DFT-r2SCAN gives AgGaMgSe3 in Cm a formation energy per atom of -0.82 eV per atom.